We ran r²SCAN shifted to the HSE06 gap on apatite-type Ca5V3O12Cl and found that its onset of direct absorption at 1 per μm is 5.42 eV, its calculated onset above band gap is 0.04 eV, its onset of direct absorption at 10 per μm is 5.52 eV, its direct absorption at 589 nm is 0.00 per μm and its efficiency of an ideal solar cell 0.5 μm thick by direct absorption is 0.0 %.